Calculated properties

gas-phase dissociative ionization e⁻ + SnMeI → SnI + CH3⁺ + 2 e⁻
functional: PBE0-D3(BJ)//ωB97X-D3(BJ)
remark: not checked against measurements
minimum energy thermochemically required for the reaction at 0 K: 12.23 eV

the gas-phase reaction Mg(EtCp)2 + HF → Mg(EtCp)F + EtCpH
functional: r2SCAN-D4//PBE0-D3(BJ)
remark: not checked against measurements
heat of reaction at 298 K (ΔH, negative if exothermic): -27.4 kJ mol⁻¹